DFT results

RPBE//r²SCAN+rVV10 run on non-crystalline Al2O3 with 7.2 F atoms per square nanometre, reaction AlCl3* → Al vacancy + AlCl3(g) at a top Al atom (originally bonded to 2 O and 2 F), surface area of 1.11 nm² per cell (remark: not checked against measurements; a state may be metastable; one patch of a glass that a learned potential made; the surface is metastable, as it has a lower form) finished: desorption energy (E_des) of the etch product = 0.66 eV
rev-vdW-DF2//r²SCAN+rVV10 run on 5-coordinate surface site on α-AlF3(01-12), reaction Al(CH3CN)* + 3 F* → Al vacancy + AlF3(CH3CN)(g) at a top Al atom (originally bonded to 5 F), surface area of 1.92 nm² per cell (remark: not checked against measurements) finished: desorption energy (E_des) of the etch product = 5.19 eV
r²SCAN+rVV10 run on non-crystalline HfO2 with 6.7 F atoms per square nanometre, reaction HfBr4* → Hf vacancy + HfBr4(g) at a top Hf atom (originally bonded to 5 F and 1 O), surface area of 1.19 nm² per cell (remark: not checked against measurements; a state may be metastable; one patch of a glass that a learned potential made; the surface is metastable, as it has a lower form) finished: desorption energy (E_des) of the etch product = 4.10 eV